Simulation summary

r2SCAN run on ordered Sn0.5Ge0.25Si0.25 [I212121, no. 24], Sb-on-Si substitution (Sb_Si), x_Sb = 25% finished: theoretical energy gap between occupied and unoccupied states = 0.000 eV
MACE-MPA-0 (machine-learned potential) run on Pt5Pd3 intermetallic [R-3m, no. 166], neutral Pd vacancy (V_Pd), palladium-rich, 32 atoms/cell finished: E_form = 0.98 eV
LDA run on InBi3Te4 (indium bismuth telluride) [I4/mmm, no. 139], neutral In vacancy (V_In), periodic cell with 40 atoms (remark: doubtful) finished: near-Fermi-level density of states (DOS, window half-width ≈ 0.4 eV) = 0.502 states/eV per atom
rVV10 run on NbW3S5Te3 [P3m1, no. 156], Cl-on-Te substitution (Cl_Te) (site 1 of 3), on 1 of 12 sublattice sites (remark: doubtful: the cells may differ in a second way, such as a distortion that only some of them made, so their differences needn't come from the stated change) finished: near-Fermi-level density of states (DOS, window half-width ≈ 0.4 eV) = 0.326 states/eV per atom
rVV10 run on In2Sn2BiSb (indium tin bismuth antimonide) [Pm, no. 6] finished: near-Fermi-level density of states (DOS, window half-width ≈ 0.4 eV) = 0.441 states/eV per atom
HSE06 run on Hg2SnSiAs4 [I-4, no. 82], (100) surface, 6.0-Å-thick slab finished: valence band maximum below the vacuum level = 5.31 eV
PBEsol+DMFT run on MnPd9Au2 intermetallic [P4/mmm, no. 123], Zn-on-Au substitution (Zn_Au), on 1 of 4 sublattice sites finished: maximum PM-phase persistent d-shell moment = 3.961 μB, largest unscreened (instantaneous) d-shell local moment = 4.038 μB
PBEsol run on Pd2AgS3 (palladium silver sulfide) [P-3m1, no. 164], Te-on-S substitution (Te_S), on 1 of 18 sublattice sites finished: substitutional energy = 0.34 eV
r2SCAN+D3(BJ) run on Ba2MgO3 [C2/c] finished: theoretical band gap = 4.11 eV
PBEsol run on Mg5LaY2 intermetallic [I4/mmm, no. 139], neutral antisite La on the Y sublattice (La_Y), 40-atom host supercell, chemical potentials taken from the elemental phases finished: E_form = 0.13 eV
LDA run on LiVSe2 (lithium vanadium selenide) [R3m, no. 160], (11-20) surface, 10.1-Å-thick slab finished: theoretical band gap = 0.41 eV
PBEsol run on ferroelectric LN, Cd-on-Nb substitution (Cd_Nb), on 1 of 8 sublattice sites finished: total spin magnetic moment of the cell = 1 μB, max. atomic spin moment ms = 0.167 μB
r2SCAN run on MgBe2Zn2S5 (magnesium beryllium zinc sulfide) [R3m, no. 160], (11-20) surface, 7.3-Å-thick slab finished: theoretical band gap = 3.63 eV
r2SCAN run on La5Sn3Br (lanthanum tin bromide) [P63/mcm, no. 193], neutral antisite Sn on the Br sublattice (Sn_Br), periodic cell with 36 atoms finished: average outward relaxation of the first-neighbor shell around the defect = -0.007 angstrom, maximum change in position of a host atom = 0.087 angstrom
r2SCAN+rVV10 run on BaMgBiF [P4/nmm], Fe substituting for Mg, 1 in 8 (remark: doubtful: it includes the strain energy of another functional's geometry) finished: substitutional energy = 2.05 eV
PBEsol run on Sc4GeS3 [I4/mmm], (100) surface, 10.5 Å film (remark: doubtful) finished: electron work function = 3.34 eV
PET-OMat-S (machine-learned potential) run on TiMnRuAl intermetallic [F-43m, no. 216] finished: frequency of the lowest Γ-point optical mode (negative values denote imaginary frequencies) = 205.5 cm^-1
r2SCAN run on YRh2GaSi (yttrium rhodium gallium silicide) [P4/nmm, no. 129], (100) surface, 6.1-Å-thick slab finished: electron work function = 4.15 eV
PBEsol run on Pt2Te (platinum telluride) [C2/m, no. 12] finished: near-Fermi-level density of states (DOS, window half-width ≈ 0.4 eV) = 0.467 states/eV per atom
BEEF-vdW run on Fr2WBr6 (francium tungsten bromide), thin (111)-oriented layer, thickness ≈ 12 Å, indices referred to the ordered cell finished: theoretical band gap = 0.00 eV
PBEsol run on Al2GeSiO7 [Cc], neutral O vacancy (site 3 of 7), 44-atom cell finished: theoretical largest spacing between adjacent energy levels near the Fermi level = 3.130 eV, theoretical energy gap between occupied and unoccupied states = 3.130 eV
r2SCAN+SOC run on Sc10Ga3Sb3 [P-62m], neutral Sb interstitial, 32-atom cell finished: near-Fermi-level density of states (DOS, window half-width ≈ 0.4 eV) = 0.762 states/eV per atom
PBEsol run on Ir4Ni [C2/m], Cu substituting for Ir, 1 in 24 finished: length of lattice vector a = 8.434 angstrom, lattice constant b = 3.759 angstrom, unit-cell edge length c = 5.958 angstrom, average distance from the impurity site to the 12 nearest atoms = 2.658 angstrom, relative change in volume per atom = -0.555 %
PBEsol run on Nb2PtAl3 intermetallic [P63/mmc, no. 194], (10-10) surface, 13.5-Å-thick slab finished: electron work function = 4.02 eV